Computed values

We ran HSE06 ΔSCF on r2SCAN+rVV10 geometries on a surface Hf atom (bonded to 6 O, and to O of the adsorbate; 1.1 Å below the adsorbate-free surface's top heavy atom) beside the adsorbed product of the step O-Hf(NEtMe)3* + H2O → O-Hf(NEtMe)2(OH)* + HNEtMe (earlier: Hf(NEtMe)4 binds at O-H and loses NEtMe as HNEtMe) on HfO2(001) (monoclinic, hydroxylated, bridging OH at 7.6 nm⁻²) (coverage 0.95 per nm²) (remark: its lab check passed, but had no case like this; the product may have lower forms; less sure for a transition metal in a compound) and found that its Hf 4f7/2 core-level shift with respect to the substrate line is -0.09 eV.

We ran HSE06 ΔSCF on r2SCAN+rVV10 geometries on a Hf atom (bonded to 4 O) of gaseous tetrakis(tert-butoxo)hafnium (Hf(OtBu)4) (isolated molecule) (remark: its lab check passed, but lacked some of these elements; less sure for a transition metal in a compound) and found that its Hf 4f7/2 binding energy shift relative to Hf bonded to 4 Cl in gas-phase HfCl4 is -3.18 eV.

When a Hf atom (in C6H16HfN2; bonded to 2 N, and to 3 O of the surface) of the adsorbed product of the step O-H* + O-Hf(NEtMe)3* → (O)2Hf(NEtMe)2* + HNEtMe (earlier: Hf(NEtMe)4 binds at O-H and loses NEtMe as HNEtMe) on hydroxylated α-Al2O3(0001) termination with 15.3 μ-OH/nm² (coverage 0.73 per nm²) is calculated with r2SCAN ΔSCF on r2SCAN+rVV10 geometries (remark: not checked against measurements; the product may have lower forms; less sure for a transition metal in a compound), the hafnium 4f7/2 photoemission binding-energy shift ΔE_b, referenced to Hf bound to 4 N in tetrakis(ethylmethylamino)hafnium gas is -0.40 eV, the initial-state part of the Hf 4f7/2 shift (relative to Hf bonded to 4 N in gaseous Hf(NEtMe)4) is 0.06 eV and the final-state (screening) part of the Hf 4f7/2 shift (relative to Hf bonded to 4 N in gaseous Hf(NEtMe)4) is -0.46 eV.

We ran r2SCAN ΔSCF on r2SCAN+rVV10 geometries on a Hf atom (in C11H24HfN3, which has no bond to the surface; bonded to 3 N and 5 C) of reacted HfCp(NMe2)3 (turned into C11H24HfN3 (with H from the slab, with no bond to the surface)) on H_fcc/Ru(0001) at θ_H = 1 (coverage 0.99 per nm²) (remark: not checked against measurements; other products may be lower; the hole is probably overscreened in this small cell; a charge-transfer final state, so the main line may lie higher; less sure for a transition metal in a compound) and found that its core-level Hf 4f7/2 binding-energy shift (relative to Hf bonded to 3 N and 5 C in gaseous HfCp(NMe2)3, after adding the adsorbate-free surface's work function) is 1.13 eV and its final-state (screening) part of the Hf 4f7/2 shift (relative to Hf bonded to 3 N and 5 C in gaseous HfCp(NMe2)3, after adding the adsorbate-free surface's work function) is -1.79 eV.

We ran PBEsol ΔSCF on r2SCAN+rVV10 geometries on a Hf atom (in a molecule with no bond to the surface; bonded to 3 N and 5 C) of intact adsorbed HfCp(NMe2)3 on amorphous SiO2 with 4.1 OH per nm² (coverage 0.69 per nm²) (remark: not checked against measurements; one small patch, and a learned potential made the glass; the surface is metastable, as it has a lower form; at best metastable, as a reacted form is lower; less sure for a transition metal in a compound) and found that its Hf 4f7/2 BE shift vs. Hf bound to 3 N and 5 C in CpHf(NMe2)3 vapor is 0.86 eV.

We ran RPBE ΔSCF on r2SCAN+rVV10 geometries on a Hf atom (in Cl3Hf; bonded to 3 Cl, and to 3 O of the surface) of the adsorbed product of the step O-H* + HfCl4 → O-HfCl3* + HCl on TiN(111), with a full layer of O in the places of the next N, and H on one O in three (coverage 1.08 per nm²) (remark: not checked against measurements; an idealized termination; the product may have lower forms; less sure for a transition metal in a compound) and found that its ΔE_B(Hf 4f7/2) relative to Hf bound to 4 Cl in HfCl4(g), with the adsorbate-free work function φ added to the Fermi-referenced E_B is -4.02 eV.

When a Hf atom (bonded to 4 Br, and to N of the surface) of intact adsorbed HfBr4 on β-Si3N4 (0001) facet functionalized with NH2 at 6.0/nm² and NH at 6.0/nm² (coverage 0.67 per nm²) is calculated with PBEsol ΔSCF on r2SCAN+rVV10 geometries (remark: not checked against measurements; less sure, as electrons probably drifted into a level that the hole pulls down; less sure for a transition metal in a compound), the Hf 4f7/2 binding energy shift relative to Hf bonded to 4 Br in gas-phase HfBr4 is -2.59 eV.

When a Hf atom (in Cl3Hf; bonded to 3 Cl, and to 3 O of the surface) of the adsorbed product of the step HfCl4 → HfCl3* + Cl* on bare (110) surface of rutile TiO2 (coverage 0.87 per nm²) is calculated with PBEsol ΔSCF on r2SCAN+rVV10 geometries (remark: not checked against measurements; the product may have lower forms; less sure for a transition metal in a compound), the Hf 4f7/2 binding energy shift relative to Hf bonded to 4 Cl in gas-phase HfCl4 is -1.78 eV.